Simulation summary

Formula	Symmetry	Case	Functional	Result	expt.
phenacite-type germanium(IV) nitride	-	-	PBE	calculated widest gap near the Fermi level 1.822 eV; calculated gap between filled and empty levels 1.822 eV	-
HfZr2S6	P-3m1	(11-20)-oriented surface, 9.4 Å thick	r²SCAN	ionization energy 5.41 eV	-
AgPt3Au2	C2	(100) surface, 9.3 Å film	PBEsol	surface energy 1.35 J/m2	-
Al3As2Bi	I-4m2	-	LAK	calculated band gap 1.31 eV	-
platinum(IV) sulfide (PtS2)	P-3m1	sheet, 1 ML	LDA	electron affinity 4.78 eV	-
AgCu	C2/m	-	r²SCAN	lattice constant a 9.488 Å; lattice constant b 2.814 Å; lattice constant c 4.568 Å; density 9.862 g/cm³; mean distance to the nearest neighbour 2.584 Å; β of the conventional cell 108.8 °	AgCu (amorphous): density 9.75 g/cm³ (metallic glass)
MgZnO2	P3m1	Cu on the Zn site (site 1 of 2), 1 out of 8	PBE	net spin moment of the cell 1.001 μB; largest spin moment on one atom 0.573 μB	-
BiSb3Se6	Cm	Si on the Sb site (site 1 of 3), 1 out of 9	rev-vdW-DF2	lattice constant a 7.012 Å; lattice constant b 4.059 Å; lattice constant c 19.20 Å; mean distance from the doped site to its 6 nearest neighbours 2.736 Å; change in volume per atom -1.566 %	-
Au3TaS2Te2	Cmm2	ε_biaxial = -0.8%, strain plane (010) in the ordered-cell basis	PBE	calculated widest gap near the Fermi level 0.752 eV; calculated gap between filled and empty levels 0.752 eV	-
KZn2BO3Cl2	R32	Se substituting for Cl, 1 in 8	PBEsol	net spin moment of the cell 1.001 μB; largest spin moment on one atom 0.489 μB	-
NiCu4	C2/m	(001) surface, 16.3 Å film	MACE-MPA-0 (machine-learned potential)	surface energy 1.51 J/m2	-
InGaAl2Sb4	Cm	(010) surface, 4.4 Å film	LAK	electron affinity 3.59 eV	-